Simulation summary

According to DD-r2SCANH, MgSiF<sub>6</sub> (Fm-3m, No. 225) has a theoretical E<sub>gap</sub> of 14.70 eV. At the HISS level, RuCu8 (I4/mmm) (at 3 GPa) shows a theoretical E<sub>gap</sub> of 0.00 eV. According to MACE-MPA-0 (machine-learned potential), Y<sub>2</sub>CuAl<sub>3</sub> (Cm, No. 8) has a min. optical phonon freq. at Γ (imag. as negative) of 70.33 cm^-1. According to HSE06 hybrid DFT, TiTe<sub>4</sub> (P4/mcc, No. 124) has a D(E) averaged from about 0.2 eV below to about 0.2 eV above E<sub>F</sub> of 0.135 states/eV per atom. According to rVV10, ScSb<sub>3</sub>SeTe<sub>5</sub> (R3m, No. 160) has a min. optical phonon freq. at Γ (imag. as negative) of 19.77 cm^-1. At the BLYP level, MoNi2Ga (P4/mmm) (on the lattice of MoNi2Al) shows a theoretical E<sub>gap</sub> of 0.00 eV. At the HSE06 hybrid DFT level, La<sub>4</sub>O<sub>4</sub>BrClI<sub>2</sub> (I4mm, No. 107) shows a density ρ of 5.327 g/cm3, an average nearest-neighbor distance of 2.706 Å, an a of 5.793 Å, a c of 18.37 Å, an average nearest-neighbor distance around Cl (CN = 8) of 3.264 Å and an average nearest-neighbor distance around Br (CN = 8) of 3.402 Å. According to DFT-LDA, CsHf<sub>2</sub>N<sub>3</sub> (P-3m1, No. 164) (remark: doubtful: it includes the strain energy of another functional's geometry) has a formation energy from the elements of -1.90 eV atom⁻¹.